DFT results

Task: estimate the HSE06 result for Cu2InAlSe3S [P1].
Answer: volume 22 Å³/atom